compound; space group; method; result
CaRhSn2; Cmcm; r²SCAN; density of states at the Fermi level 0.35 per eV per atom
SSe2; C2; r2SCAN+rVV10; bulk modulus B0 19 GPa